Computed values

SrAuCuSi2(100) surface in #119, t_film = 8.5 Å; PBEsol; surface energy: 1.11 J m-2
ordered CaS0.8Se0.2(010) surface in #12, t_film = 6.0 Å; PBEsol; EA: 2.65 eV
Pd8AgGa2(110) surface in #12, t_film = 7.6 Å; r2SCAN; ⟨d_NN⟩: 2.534 Å; z_max − z_min of the slab's atomic positions: 7.250 Å; minimum interatomic distance: 2.465 Å
ordered In0.1Ga0.5Al0.4P0.6Sb0.4 in #5; r2SCAN (remark: doubtful); electron band mass: 0.22 mₑ
palmierite-type barium orthovanadate, Zr-for-Ba substitution (Zr(Ba)) (6-fold site), Zr doping level: 8.33%; HSE06 (remark: doubtful: the cell's symmetry or starting geometry may have kept it from a lower structure); calculated largest E_g near the Fermi energy: 4.238 eV; calculated HOMO-LUMO gap: 0.232 eV; largest on-site spin moment: 0.231 μB [experiment: undoped Ba3V2O8 (rhombohedral, R-3m): optical gap = 4.0 eV (fundamental absorption boundary, optical absorption)]
CsCo2P2 in #139; LDA (remark: doubtful: it includes the strain energy of another functional's geometry); E_f: -0.70 eV/atom
AgNCO in #148, Co-for-Ag substitution (Co(Ag)), substituted fraction x = 1/6; r2SCAN (remark: doubtful: the cell isn't fully relaxed); energy of substitution: 0.17 eV
ordered Mg0.25Hg0.75Te(11-20) surface in #160, t_film = 6.9 Å; PBEsol+D3(BJ); EA: 3.68 eV
Ca2PdZn4Si3 in #115, Cd-for-Ca substitution (Cd(Ca)), substituted fraction x = 1/8; PBEsol; energy of substitution: 2.37 eV
PbRuTeO6(11-20) surface in #149, t_film = 10.5 Å; r2SCAN; WF: 5.46 eV
Mg2Rh in Cmcm, (110) surface, 12.4 Å film; r2SCAN; ⟨d_NN⟩: 2.642 Å; z_max − z_min of the slab's atomic positions: 11.28 Å; minimum interatomic distance: 2.465 Å
T2-Ta5B2Si, neutral B interstitial (B(i)), 32-atom cell, chemical potentials of the pure elements; PET-MAD-S 1.6 (machine-learned potential); ΔE_f: 1.56 eV
TiFeCoSn in #216; PBEsol; bulk elastic modulus: 194 GPa
SrLaPd2As2 in #44; PBEsol; E_f: -1.12 eV/atom
Ti4CuBi2 in #140; PBEsol; average DOS within approximately ±0.4 eV of the Fermi level: 1.235 states/eV per atom
Sr4O3 in #215; r2SCAN (remark: doubtful: two programs disagree under PBEsol); E_f: -2.37 eV/atom